Calculated properties

r2SCAN with spin-orbit coupling predicts that triclinic Mg3HgCd8Te12 [P1, No. 1] has a relative weight of the Rashba component in the r2SCAN conduction-band-edge spin texture of 28 %, a uniaxial spin fraction at the CB edge (r2SCAN) of 92 %, an overall weight of one spin axis in the CB-edge spin texture with the r2SCAN meta-GGA of 92 % and a r2SCAN VBM valley splitting of 0.000 meV.

r2SCAN meta-GGA predicts that tetragonal Zr2NbGe2 (211) [P4/mbm, No. 127] has a workfunction of 3.98 eV.

HSE06+D3 predicts that triclinic Dy2Te4SO14 [P-1, No. 2] (remark: 4f levels left out) has a calculated minimum direct energy gap of 4.95 eV and a calculated Eg^SOC of 4.87 eV.

r2SCAN meta-GGA gives trigonal LiNbO3 (11-20) (remark: on (11−20), next to Nb and O) a kinetic barrier to dissociative adsorption of H2 gas with the r2SCAN meta-GGA of 0.265 eV, a dissociation barrier of adsorbed H2 (r2SCAN) of 0.40 eV, a r²SCAN transition state energy for dissociative chemisorption of H2 of 0.26 eV and a r²SCAN co-adsorption energy of adjacent H2 fragments of -0.12 eV.

r2SCAN meta-GGA gives triclinic FeZr7O16 [P1, No. 1] a density of 5.86 g/cm3, an energy above the lowest-energy combination of other phases of 67 meV/atom and an E_coh of 7.13 eV/atom.

r2SCAN meta-GGA gives half-Heusler HfCoBi (210) [F-43m, No. 216] (no spin) (remark: may be polar) a surface formation energy of 1.83 J/m2.

r2SCAN+U predicts that orthorhombic Ba2MnTiO5 [Ima2, No. 46] has a volume of 14.7 Å³ per atom.

r2SCAN, against HSE06's band edges predicts that Ni_i in cubic ordered Mg0.75Hg0.25S [P-43m, No. 215] has a donor level below the CBM of 0.56 eV and a depth ΔE of the deepest defect level from the closer of Ec and Ev of 1.27 eV.

r2SCAN meta-GGA predicts that cubic TiW2Re [F-43m, No. 216] has a density of 16.20 g/cm3, an energy above the lowest-energy combination of other phases of 36 meV/atom, an E_coh of 7.28 eV/atom and a DOS at EF of 0.43 per eV per atom.

DD-r2SCANH with spin-orbit coupling gives BiVO4 [Pbcn] a calculated band-gap energy of 3.91 eV.

r2SCANh predicts that tetragonal LiBa8Zn7As8F8 [I-4m2, No. 119] has a magnetization M of 0.00 μ_B/atom.

r2SCAN+rVV10 predicts that the (10-10) surface of NaCaBr3 [R-3] (atoms: as cut) has an IE (semilocal DFT) of 5.87 eV and an EA (semi-local DFT) of 0.55 eV.

r2SCAN meta-GGA predicts that ScCo4Zn8 [I4/mmm] has a bulk modulus B of 116 GPa.

r2SCAN meta-GGA predicts that orthorhombic La2AlTe [Cmcm, No. 63] has a density of 5.53 g/cm3, an energy above the lowest-energy combination of other phases of 26 meV/atom, an E_coh of 4.56 eV/atom and a DOS at EF of 0.54 per eV per atom.

r2SCAN+rVV10 gives the (100) surface of η-Nb3Fe3N [Fd-3m] a surface formation energy of 3.22 J/m2.

r2SCAN+rVV10 predicts that rhombohedral BiSiTe3 [R-3, No. 148] has a bulk modulus B of 23 GPa.

Experimentally, LaB3O6 (C2/c) has a density of 4.2 g/cm³ (single crystal, X-ray density, X-ray diffraction). r2SCAN meta-GGA gives α-LaB3O6 a density of 4.21 g/cm3, an energy above the lowest-energy combination of other phases of 5 meV/atom and an E_coh of 6.90 eV/atom.

DFT (PBEsol) predicts that orthorhombic Y2Cd3In3 [Pmmm, No. 47] has a bulk modulus B of 67 GPa.

r2SCAN meta-GGA predicts that monoclinic Ba4Nb25O40 [P2/m, No. 10] has a mean linear thermal expansion coefficient at room temperature within the full quasi-harmonic approximation (r2SCAN) of 7.1 10⁻⁶/K and a fraction of the positive contribution to thermal expansion canceled by modes with negative Grüneisen parameters at room temperature (r2SCAN) of 0.00 %.

r2SCAN meta-GGA predicts that monoclinic Zr2Ni6Cu [C2/m, No. 12] has an elastic shear modulus of 78 GPa and an elastic modulus of 206 GPa.

r2SCAN meta-GGA predicts that orthorhombic Sc2Mo3Si4 [Pnma, No. 62] has an elongation of the equilibrium morphology of 1.01, a flatness of the equilibrium crystal shape of 1.023, a fraction of the Wulff shape covered by the predominant {hkl} family of 15 %, a weighted surface energy of the Wulff shape of 2.15 J/m2, an E_form (5 nm NP) of -0.484 eV/atom and an equilibrium morphology sphericity of 0.96.

r2SCAN+rVV10 gives CdGaSbTe [Pmn21] (elements: metals) a formation energy of the most stable exchange antisite pair of 0.62 eV.

r2SCAN+rVV10 predicts that orthorhombic CuMg2InS4 [Pmn2_1, No. 31] has a bulk modulus B of 67 GPa.

As measured, V3Sn (cubic, Pm-3n) has a formation enthalpy of -66.9 kJ/mol, or -0.173 eV/atom (298 K). r2SCAN meta-GGA gives A15 V3Sn (no spin) a ΔHf of -0.10 eV/atom.